Calculated properties

formula	symmetry	system	functional	remark	magnetic moment per atom [μB/atom]	measured
orthorhombic VMoNb₂O₈	Cmm2, #35	-	PBE	not the ground state; doubtful: the run may have ended in a false, metastable or unconverged electronic or spin state	0.0	-
CrTiHfN3	I4mm	-	PBE	-	0.3	-
tetragonal CoCdO₃	P4/mmm, #123	initial space group P4/mbm	LDA+U	-	0.5	-
Fe3CoPd2	P3m1	on the lattice of Fe3CoMn2	PBE	-	0.4	-
cubic MnKH₃	Pm-3m, #221	with the lattice vectors of RbMnH₃	r2SCAN	-	0.0	-
cubic NiInF₃	Pm-3m, #221	-	r2SCAN	-	0.0	-
Cr3MnSe4	P2/m	-	PBEsol	not the ground state	1.8	-
orthorhombic Cr₂KF₇	Cmmm, #65	-	PBE+U	-	0.0	-
B2 HfCo	Pm-3m	on the lattice of HfRu	PBE	-	0.5	-
cubic Al₃Cr	Pm-3m, #221	-	r2SCAN	-	0.7	-
cubic Zn₂Ti	Fd-3m, #227	Fd-3m input geometry	PBEsol	-	0.4	-
calcite-type manganese carbonate	-	-1% uniaxial strain parallel to [11-20]	PBE+U	-	0.0	-
Mn6IrNiN2	Fm-3m	-	PBE	-	1.8	-
tetragonal ordered CoGe₀.₅Si₀.₅	P4/mmm, #123	at 8 GPa	PBE	-	0.2	-
hcp cobalt	P6₃/mmc, #194	(0001) biaxial strain, ε = -1.6%	PBEsol	-	1.6	unstrained Co (P63/mmc): saturation moment per atom 1.7 μB (bulk)
orthorhombic Ni₃Ba₂KO₆	Fmmm, #69	-	PBE+U	-	0.1	-
tetragonal VTiBa₂O₆	P4/mmm, #123	-	HSE06	-	0.1	-
MnFe4Ni11	Cm	+1.2% biaxial strain in the (010) plane	PBE	-	1.3	-
monoclinic chromium(II) bromide	C2/m, #12	at 1.5 GPa	LDA (VWN)	not the ground state	1.3	-
orthorhombic AlAuMn₂	Pmmm, #47	(001) biaxial strain, ε = -1.5%	PBE	-	1.5	-
NiCO3	R-3c	-	PBE	-	0.0	-
orthorhombic SrSb₂V₂O₉	Aea2, #41	-	PBE+U	-	0.0	-
Co3In2Te2	R-3m	-	r2SCAN	-	0.5	-
orthorhombic FeCaOS	Cmc2₁, #36	at 4 GPa	revTPSS	-	0.0	-